First-principles data

When Ta2NbVO10 in Pm is calculated with PBE, the atomic volume is 17.0 Å³/atom.
When a neutral vacant Sb site (Va_{Sb}) in rocksalt LaSb (32-atom cell, Sb-rich) is calculated with r2SCAN, the formation enthalpy is 3.57 eV.
We ran AM05 on a neutral native Al interstitial (Al_{i}) in Al2O3 in R3m (35-atom cell) and found that its theoretical max. energy gap near EF is 1.625 eV and its theoretical occupied-unoccupied gap is 0.285 eV. In the lab, undoped Al2O3 (α, R-3c) shows a band gap of 8.8 eV (300 K).
When the (100) surface of Ru2TiTa in Pmma (6.6 Å film) is calculated with LDA (remark: doubtful: it includes the strain energy of another functional's geometry), the specific surface energy is 2.67 J m⁻².
When the (001) surface of rocksalt RbCl (13.4 Å film) is calculated with r2SCAN, the ionization potential is 6.31 eV.
When Ge substituting for Al (site 4 of 4) in Al7InP6As2 in C2 (1 in 14) is calculated with LDA, the theoretical max. energy gap near EF is 0.991 eV and the theoretical occupied-unoccupied gap is 0.000 eV.
When Bi2Sb2STe2Se3 in Pm is calculated with PBE+D3(BJ) (remark: doubtful: the gap is so narrow that the bands may be inverted), the direction-averaged hole mass mh (harmonic mean) is 0.150 m₀.
When GaCo2As in P2_1 is calculated with r2SCAN, the theoretical bandgap is 0.00 eV.
We ran PBE+D3 on the (110) surface of CsCl-type MgAu (9.2 Å film) and found that its work function Φ is 4.04 eV.
We ran PBEsol on Nb2Al in P6_3/mmc and found that its density of states within about 0.4 eV of the Fermi energy is 0.728 states/eV per atom.
When F on the O site (F_{O}) in rutile-type ZrO2 in P4_2/mnm (1 in 16) is calculated with PBEsol, the lattice parameter along the a axis is 4.878 Å, the c-axis length is 3.247 Å, the mean dopant-site bond length (CN = 3) is 2.278 Å and the volume change per atom is 1.118 %.
When the (110) surface of zinc-blende CdTe in F-43m (9.2 Å film) is calculated with revPBE+D3, the E_vac − E_CBM is 3.54 eV. Measurements on CdTe (F-43m) find an electron affinity of 4.28 eV (p-type).